We ran DFT (PBEsol) on Ga at the Ge position (site 1 of 8) in ordered Ge0.8Si0.2 (space group Cm, monoclinic) (1 of 24 replaced) (remark: doubtful: it includes the strain energy of another functional's geometry) and found that its energy of substitution is 0.2 eV.

We ran PBE+D3(BJ) on Ta2MoReS4Te4 (space group Pm, monoclinic) and found that its energy relative to the composition-weighted average of Mo3ReS4Te4 and Ta3ReS4Te4 in their Pm forms is -24.35 meV/atom.